Calculated properties

Crystal & Space group & Theory & Lattice parameter along the a axis [Å] & Cell parameter along the b axis [Å] & Lattice parameter c [Å] & Density ρ [g/cc] & Average distance from each atom to its closest neighbor [Å] & Average distance from Rh to its 12 nearest neighbors [Å] \\
\hline
MoRh2Co & Pmm2 & PBEsol & 3.747 & 3.728 & 7.450 & 11.51 & 2.603 & 2.650 \\